DFT results

Formula & Space group & System & Method & Remark & Result & expt. \\
\hline
Cd$_{2}$S$_{3}$SeZn$_{2}$ & Pm, No. 6 & in the Mg$_{2}$Zn$_{2}$S$_{3}$Se lattice & HSE06 & - & calculated bandgap energy 2.58 eV & - \\
La$_{3}$O$_{2}$S & P$\bar{3}$m1, No. 164 & - & r2SCAN & - & DOS near E$_{F}$ (about ±0.2 eV) 0.404 states/eV per atom; directionally averaged bare plasma frequency 4.068 eV; intraband plasma frequency ω$_{p}$ (E ∥ ab) 3.642 eV; free-carrier plasma energy in the c direction 4.808 eV; ⟨ρλ⟩ (orientational average) 18.10 10⁻¹⁶ Ω m²; product of resistivity and electron mean free path in the ab plane 20.86 10⁻¹⁶ Ω m² & - \\
AgInSn & R-3m & - & BEEF-vdW & - & DOS near E$_{F}$ (about ±0.2 eV) 0.421 states/eV per atom & - \\
Cu$_{3}$Ta & Pm$\bar{3}$m, No. 221 & in the TaCo$_{3}$ lattice & WC & - & DOS near E$_{F}$ (about ±0.2 eV) 1.371 states/eV per atom; average Fermi velocity 2.522 10⁵ m/s & - \\
tellurobismuthite (bismuth(III) telluride) & - & uniaxial strain ∥ [11$\bar{2}$0]: -1.5% & RS-DDH & - & calculated minimum vertical band gap 0.676 eV & unstrained Bi2Te3 (R-3m): smallest direct gap 0.18 eV \\
VMnAl & I4mm & - & r2SCAN & - & DOS near E$_{F}$ (about ±0.2 eV) 0.884 states/eV per atom; average Fermi velocity 2.485 10⁵ m/s & - \\
AgGaMg$_{2}$Te$_{4}$ & I$\bar{4}$2m, No. 121 & - & TM & - & E$_{f}$ -0.49 eV/atom & - \\
CdO (cadmium(II) oxide) & Pm$\bar{3}$n, No. 223 & - & evGW0@r2SCAN & - & calculated bandgap energy 0.84 eV & CdO (phase not stated): optical gap 2.1 eV (table mostly from optical gaps) \\
Na3AgO2 & Ibam & - & rev-vdW-DF2 & doubtful: it includes the strain energy of another functional's geometry & E$_{f}$ -1.17 eV/atom & - \\
As2S5 & Fdd2 & - & r2SCAN & - & effective mass of electrons 0.84 m0 & - \\
Hf4PtRh & P4/mmm & - & r2SCAN & - & ρ$_{ph}$(300 K) in the ab plane 22.83 μΩ cm; e-ph resistivity at 300 K (I ∥ c) 32.10 μΩ cm; electron-phonon coupling parameter 0.493; electron mean free path (EMFP) at 300 K 4.838 nm & - \\
InPS$_{2}$Se$_{2}$ & C2, No. 5 & - & PET-OMAD-S+D3(BJ) (machine-learned potential) & - & mean atomic volume 23.6 Å^3/atom & - \\
HfLaO$_{6}$Sb & P312, No. 149 & - & r2SCAN & - & effective mass of electrons 0.55 m0 & - \\
Cd$_{2}$Mg$_{2}$O$_{5}$Zn & Imm2, No. 44 & - & PBEsol & - & E$_{f}$ -1.74 eV/atom & - \\
Ba$_{2}$La$_{2}$O$_{2}$S$_{2}$Se & C2/m, No. 12 & - & SevenNet-0 (machine-learned potential) & - & E$_{f}$ -2.53 eV/atom & - \\
Sc3GeTe2 & P-3m1 & - & PET-OMAD-S (machine-learned potential) & without LO-TO splitting & maximum zone-center phonon frequency (no LO-TO splitting) 247 cm^-1 & - \\